| formula | symmetry | system | functional | remark | result |
|---|---|---|---|---|---|
| germanium disulfide | - | two-dimensional (2D) nanosheet, both in-plane lattice constants changed by +1.6% | SevenNet-l3i5 (machine-learned potential) | without LO-TO splitting | highest phonon wavenumber at q = 0 (without LO–TO splitting) 404 cm-1 |
| In4Al3P7 | R3m | - | DFT (PBE) | - | reciprocal of the direction-averaged inverse hole effective mass 0.234 m₀ |
| Nb2W2Se5Te3 | P3m1 | +0.5% biaxial strain in the (0001) plane | rev-vdW-DF2 | - | cell volume per atom 23.2 Å^3/atom |
| TiW3C2 | P6_3/mmc | - | DFT (PBEsol) | - | formation enthalpy 0.10 eV/atom |